When Cs4Ni6Sb3As3 in P-6m2 is calculated with r2SCAN+rVV10, from the Fermi surface, the mean free-carrier plasma frequency ω_pl is 2.40 eV.
We ran PBE, from the Fermi surface on CsPd4P2 in Cmmm and found that its mean free-carrier plasma frequency ω_pl is 3.04 eV.
We ran r2SCAN+rVV10, from the Fermi surface on Y4C2I5 in C2/m and found that its mean free-carrier plasma frequency ω_pl is 1.67 eV.
When D019 Fe3Ge in P63/mmc is calculated with r2SCAN, from the Fermi surface, the mean free-carrier plasma frequency ω_pl is 4.88 eV.
When Fe4ZnB4 in Immm is calculated with r2SCAN, from the Fermi surface, the mean free-carrier plasma frequency ω_pl is 3.68 eV.
When Hf2NCl2 in P-3m1 is calculated with r2SCAN+rVV10, from the Fermi surface, the mean free-carrier plasma frequency ω_pl is 4.56 eV.
We ran r2SCAN, from the Fermi surface on Li2RuSi in P4/nmm and found that its mean free-carrier plasma frequency ω_pl is 3.24 eV.
We ran r2SCAN+rVV10, from the Fermi surface on La3Si2I2 in Immm and found that its mean free-carrier plasma frequency ω_pl is 2.18 eV.